compound  symmetry  case  theory  remark  maximum local spin moment [μB]
Ba2TiRuO6  #123  +1.5% (100) biaxial strain  LDA  doubtful  0.000